DFT results

Task: estimate the r2SCAN+SOC result for the (100) surface of Ag4Cu3 [I4mm] (7.1 Å film) (remark: doubtful: it includes the strain energy of another functional's geometry).
Answer: surface energy 1.25 J/m²

Task: estimate the HISS result for the (001) surface plane of monoclinic strontium mononitride (SrN) [C2/m] (13.3 Å thin film) (remark: doubtful: it includes the strain energy of another functional's geometry).
Answer: surface energy 0.53 J/m²